Simulation summary

crystal & system & method & remark & XPS chemical shift ΔE_b of the Zn 2p level relative to its mean in the defect-free film [eV] \\
\hline
In-Zn-O in the amorphous phase (In:Zn at. ratio 1:2) & Zn atom (with a share of the trapped electrons; neighbours O at 1.97, 1.97 and 2.22 Å; nearest metal Zn at 2.36 Å; 2.2 Å from the defect) at interstitial H (charge -1; as a hydroxyl; nearest metals Zn at 2.2 Å, Zn at 2.5 Å, Zn at 2.6 Å, In at 2.8 Å and In at 2.9 Å) & r2SCAN ΔSCF & not checked against measurements; a learned potential made the glass; it may ionize in a larger cell; metals trap two of the electrons, and in HSE06 such forms are almost never as stable as charge +1; without the cell's charged background, about 0.2 eV higher per unit of positive charge & -0.50 \\
amorphous phase of In-Ga-Zn-O with 1:3:6 cation stoichiometry & Zn atom (neighbours O at 1.88, 1.90 and 1.93 Å; nearest metal Zn at 2.84 Å; 2.27 Å from the defect) at an O vacancy (charge +2; the missing O was bonded to 1 Ga and 2 Zn; nearest metals Zn at 2.3 Å, Zn at 2.4 Å, Zn at 2.9 Å, Ga at 3.0 Å and Ga at 3.1 Å) & HSE06 ΔSCF on r2SCAN geometries & not checked against measurements; a learned potential made the glass; includes a lasting rearrangement of the glass; without the cell's charged background, about 0.2 eV higher per unit of positive charge & 0.74 \\
In-Zn-O in the amorphous phase (In:Zn at. ratio 1:5) & Zn atom (neighbours O at 1.97, 1.98 and 2.01 Å; H at 1.64 Å; nearest metal Zn at 2.93 Å; 1.64 Å from the defect) at an O vacancy holding one H (charge -1; as H on metal; the missing O was bonded to 2 In and 2 Zn; nearest metals Zn at 1.8 Å, Zn at 2.0 Å, In at 2.3 Å, In at 2.7 Å and Zn at 3.4 Å) & HSE06 ΔSCF on r2SCAN geometries & not checked against measurements; a learned potential made the glass; it may ionize in a larger cell; metals trap two of the electrons, and in HSE06 such forms are almost never as stable as charge +1; without the cell's charged background, about 0.2 eV higher per unit of positive charge & 0.02 \\
Ga-Zn-O in the amorphous phase (Ga:Zn at. ratio 1:2) & Zn atom (neighbours O at 1.95, 1.98 and 2.03 Å; H at 1.63 Å; nearest metal Zn at 3.07 Å; 1.63 Å from the defect) at an O vacancy holding one H (charge -1; as H on metal; the missing O was bonded to 1 Ga and 3 Zn; nearest metals Zn at 1.8 Å, Zn at 1.9 Å, Ga at 2.3 Å, Zn at 2.4 Å and Zn at 3.3 Å) & HSE06 ΔSCF on r2SCAN geometries & not checked against measurements; a learned potential made the glass; metals trap two of the electrons, and in HSE06 such forms are almost never as stable as charge +1; includes a lasting rearrangement of the glass; without the cell's charged background, about 0.2 eV higher per unit of positive charge & -0.16 \\
Ga-Zn-O in the amorphous phase (Ga:Zn at. ratio 1:1) & Zn atom (with a share of the trapped electrons; neighbours O at 1.95, 1.98 and 2.03 Å; nearest metal Zn at 2.48 Å; 2.08 Å from the defect) at an O vacancy (charge 0; the missing O was bonded to 1 Ga and 3 Zn; nearest metals Zn at 1.4 Å, Zn at 1.8 Å, Zn at 2.1 Å, Ga at 2.2 Å and Ga at 3.5 Å) & LAK ΔSCF on r2SCAN geometries & not checked against measurements; a learned potential made the glass & -0.10 \\
Ga-Zn-O in the amorphous phase (Ga:Zn at. ratio 1:5) & Zn atom (neighbours O at 1.90, 1.92, 1.92 and 2.03 Å; nearest metal Zn at 2.88 Å; 2.3 Å from the defect) at interstitial H (charge +1; as a hydroxyl; nearest metals Zn at 2.3 Å, Zn at 2.3 Å, Zn at 2.4 Å, Zn at 2.6 Å and Zn at 2.9 Å) & LAK ΔSCF on r2SCAN geometries & not checked against measurements; a learned potential made the glass; without the cell's charged background, about 0.2 eV higher per unit of positive charge & -0.28 \\
amorphous phase of In-Ga-Zn-O with 4:1:1 cation stoichiometry & Zn atom (neighbours O at 2.00, 2.04, 2.10, 2.18 and 2.20 Å; nearest metal In at 3.09 Å), melt-quench model no. 6, without defects & LAK ΔSCF on r2SCAN geometries & not checked against measurements; a learned potential made the glass & -0.16 \\
amorphous In-Zn oxide (In:Zn = 1:3) & Zn atom (neighbours O at 1.99, 2.01 and 2.06 Å; H at 1.56 Å; nearest metal Zn at 2.88 Å; 1.56 Å from the defect) at interstitial H (charge -1; as H on metal; nearest metals Zn at 1.6 Å, Zn at 2.4 Å, Zn at 2.4 Å, Zn at 2.7 Å and Zn at 3.2 Å) & LAK ΔSCF on r2SCAN geometries & not checked against measurements; a learned potential made the glass; usually not the lowest form at this charge; includes a lasting rearrangement of the glass; without the cell's charged background, about 0.2 eV higher per unit of positive charge & 0.26 \\